formula & symmetry & system & functional & mean N–N distance (defect N to 4 neighbours) [Å] \\
\hline
β-Si3N4 & P63/m & N on Si's site, charge +1, Cs symmetry & HSE06 at r2SCAN's lattice & 1.514 \\